LDA predicts that Hf2MoS3Te3 (space group Cm) has a density of states within about 0.2 eV of the Fermi energy of 0.590 states/eV per atom.
AM05 predicts that ZrWSi (space group P-62m) has a density of states within about 0.2 eV of the Fermi energy of 0.977 states/eV per atom.
RPBE predicts that PtHg3Se3Te (space group P4/mmm) (remark: doubtful) has a density of states within about 0.2 eV of the Fermi energy of 0.530 states/eV per atom.
PW91 predicts that FePtB (space group Fmmm) (on the lattice of FeCoB) has a density of states within about 0.2 eV of the Fermi energy of 0.818 states/eV per atom, a spin polarization near the Fermi level of -31.21 % and a highest spin magnetic moment among all atomic sites of 1.532 μB.
PBEsol gives InBSb2 (space group P-4m2) ((100) biaxial strain, ε_∥ = +3%, ε_⊥ = 0) a density of states within about 0.2 eV of the Fermi energy of 0.188 states/eV per atom, a Fermi velocity averaged over the Fermi surface of 4.635 10⁵ m/s, an elastic strain energy of 18.78 meV per atom and a half-trace of the in-plane stress tensor (compression negative) of 3.696 GPa.
PBEsol gives CoPt3Al6 (space group P3m1) ((0001) in-plane biaxial strain of +2.4%) a density of states within about 0.2 eV of the Fermi energy of 0.345 states/eV per atom, an elastic strain energy of 15.55 meV per atom and a half-trace of the in-plane stress tensor (compression negative) of 6.460 GPa.
BLYP predicts that Y2PICl2 (space group Pmmm) (using the Y2PBrCl2 cell parameters) has a density of states within about 0.2 eV of the Fermi energy of 0.243 states/eV per atom.
r2SCAN gives Pd2Ni5 (space group C2/m) (spin polarisation off) a density of states within about 0.2 eV of the Fermi energy of 2.713 states/eV per atom.